Computed values

HfZrCN (#119), (100)-oriented surface, 9.2 Å thick; LDA; work function Φ: 3.2 eV
WTi3O8 (#71); LDA; computed energy gap: 0.0 eV